Formula & Space group & Theory & Remark & ΔH$_f$ [eV/atom] \\
\hline
Mg$_3$RhPt$_2$ & P$\bar{3}$m1 & optB88-vdW & doubtful: it includes the strain energy of another functional's geometry & -0.74 \\
Nb$_2$PdS$_6$ & C2/m & optB88-vdW & doubtful: it includes the strain energy of another functional's geometry & -1.00 \\